Ba2TlPCl2 [P-6m2] (-1.5% uniaxial strain along [1-100]) was studied in rev-vdW-DF2, where its volume equals 35.0 Å³/atom.
Within HSE06, Ta2SnO6 [C2/c] (-1% uniaxial strain along [010]) is found to have a calculated band gap of 3.10 eV.